First-principles data

SrIn$_{2}$S$_{4}$ (strontium indium sulfide) (I422)
functional: r²SCAN
onset of strong absorption (10 per μm): 3.562 eV
reflectance at 589 nm: 18.40 %
refractive index at 589 nm: 2.502
extinction coefficient at 589 nm: 0.000
refractive index at 193 nm: 2.426
extinction coefficient at 193 nm: 1.939